DFT results

Crystal  Case  Theory  Result
5-atom Pd cluster on the bare TaC(100) surface  most stable 3D or vertical isomer  r2SCAN+rVV10  r_min(Pd-Pd) within the cluster 2.68 Å; shortest adsorbate–C(surface) distance 2.01 Å; sum of the Bader charges of the cluster atoms -1.10 e; Hirshfeld net spin population N↑ − N↓ of the cluster 0.0 μB; cluster adhesion energy referenced to the unrelaxed gas-phase cluster in its supported shape (positive means bound) 11.32 eV
a 3-atom Pd cluster on α-cristobalite SiO2(101) with 4.9 F per nm²  lowest heaped or upright form  r2SCAN+rVV10  r_min(Pd-Pd) within the cluster 2.44 Å; shortest adsorbate–O(surface) distance 2.35 Å; sum of the Bader charges of the cluster atoms 0.06 e; Hirshfeld net spin population N↑ − N↓ of the cluster 2.1 μB; cluster adhesion energy referenced to the unrelaxed gas-phase cluster in its supported shape (positive means bound) 0.91 eV